We ran r2SCAN on NiCu9Au2 (P-1) and found that its states at the Fermi level is 0.28 per eV per atom.